DFT results

ordered NbAs$_{0.5}$P$_{0.5}$(010) surface (space group Pc), 9.6 Å film / PBE (remark: doubtful: it includes the strain energy of another functional's geometry) / specific surface energy 1.8 J m-2
GaIn$_{2}$P$_{3}$(100) surface (space group I$\bar{4}$m2), 10.1 Å film / SCAN (remark: doubtful: it includes the strain energy of another functional's geometry) / specific surface energy 0.8 J m-2
ordered AlAs$_{0.5}$Sb$_{0.5}$(11$\bar{2}$0) surface (space group R3m), 8.5 Å film / PBE / specific surface energy 0.5 J m-2
TiAl2 (space group Cmmm), (100) surface, 7.8 Å film / PBE (remark: doubtful: it includes the strain energy of another functional's geometry) / specific surface energy 1.8 J m-2
ThCr2Si2-type Co$_{2}$ScSi$_{2}$(100) surface, 7.5 Å film / PBE (remark: doubtful: it includes the strain energy of another functional's geometry) / specific surface energy 2.3 J m-2
LaGeSn(100) surface (space group I$\bar{4}$m2), 6.5 Å film / PBE / specific surface energy 0.7 J m-2
ordered Mg$_{0.25}$Cd$_{0.25}$Zn$_{0.5}$Te(010) surface (space group Cm), 4.4 Å film / LAK (remark: doubtful: it includes the strain energy of another functional's geometry) / specific surface energy 0.3 J m-2
NiBaS$_{2}$(100) surface (space group P4/nmm), 4.4 Å film / PET-OMAD-S (machine-learned potential) / specific surface energy 0.6 J m-2
wurtzite CdTe (space group P63mc), (11-20) surface, 9.3 Å film / RPBE+D3 (remark: doubtful: it includes the strain energy of another functional's geometry) / specific surface energy 0.2 J m-2
ZnNa$_{6}$Ge$_{2}$(010) surface (space group C2/m), 7.8 Å film / vdW-DF (remark: doubtful: it includes the strain energy of another functional's geometry) / specific surface energy 0.5 J m-2
α-cristobalite SiO$_{2}$(001) surface (space group P4$_{1}$2$_{1}$2), 5.3 Å film / rev-vdW-DF2 (remark: doubtful: it includes the strain energy of another functional's geometry) / specific surface energy 2.0 J m-2 [experiment: SiO2 (amorphous): mean surface energy = 0.259 J/m² (296 K, surface enthalpy, dried precipitated silica gel, heat of solution calorimetry)]
Al$_{3}$Cu(111) surface (space group Pm$\bar{3}$m), 4.5 Å film / PBEsol (remark: doubtful: it includes the strain energy of another functional's geometry) / specific surface energy 1.0 J m-2
ordered InP$_{0.6}$Sb$_{0.4}$(100) surface (space group Imm2), 8.6 Å film / r²SCAN+D3(BJ) (remark: doubtful: it includes the strain energy of another functional's geometry) / specific surface energy 0.7 J m-2
wurtzite HgTe (space group P63mc), (10-10) surface, 8.0 Å film / r2SCAN / specific surface energy 0.1 J m-2
K4HgP2 (space group R-3m), (11-20) surface, 8.4 Å film / PBEsol / specific surface energy 0.3 J m-2
TiWC2 (space group R-3m), (11-20) surface, 4.5 Å film / r²SCAN+rVV10 (remark: doubtful: it includes the strain energy of another functional's geometry) / specific surface energy 3.6 J m-2